DFT results

Crystal  Symmetry  Functional  Remark  Result
GdCBr  C2/m, No. 12  r2SCAN+rVV10  -  C46 0.2 GPa
La2CuGaSe5  Cmc21, No. 36  r2SCAN+rVV10  -  C44 25.1 GPa; C55 34.3 GPa; C66 35.0 GPa
CaTi2TeO8  C2/m, No. 12  r²SCAN  -  C44 114 GPa; C55 56.6 GPa; C66 51.4 GPa; C15 40.0 GPa; C25 -33.3 GPa; C35 3.6 GPa
Cu2ZnF6  Pnnm, No. 58  r²SCAN  -  C44 25.9 GPa; C55 28.6 GPa; C66 28.2 GPa
HfTa3N6  P21/m  r²SCAN  -  C11 507 GPa; C12 158 GPa; C13 215 GPa; C22 577 GPa; C23 174 GPa; C33 524 GPa
CoNi  P-3m1, No. 164  r²SCAN  -  C11 384 GPa; C12 164 GPa; C13 117 GPa; C33 413 GPa; C44 82.9 GPa; C14 -6.1 GPa
La2Ta3O8S2  Pnnm, No. 58  r²SCAN  -  C11 285 GPa; C12 94.0 GPa; C13 84.4 GPa; C22 179 GPa; C23 116 GPa; C33 335 GPa
BiPdIn2S6  P21/m, No. 11  r2SCAN+rVV10  elastically unstable  C11 51.6 GPa; C12 16.8 GPa; C13 24.4 GPa; C22 96.5 GPa; C23 25.9 GPa; C33 71.8 GPa